Simulation summary

[HSE06@PBE] B3 AlP(110) slab, 7.8 Å thin film: calculated lowest direct band-gap energy E_dir = 2.585 eV; vs measured: bulk AlP (F-43m): smallest direct gap = 3.62 eV
[hybrid DFT (HSE06)] InSb, (110) film, about 9 Å thick: calculated lowest direct band-gap energy E_dir = 1.310 eV